Computed values

vdW-DF2 predicts that cubic MgZrNi₂ in #225 has a DOS within ~0.2 eV of EF of 0.743 states/eV per atom and an avg. Fermi velocity vF of 4.415 10⁵ m/s.